crystal; case; functional; average DOS within approximately ±0.2 eV of the Fermi level [states/eV per atom]
φ-AgIn2; at 2 gigapascals; WC+SOC; 0.381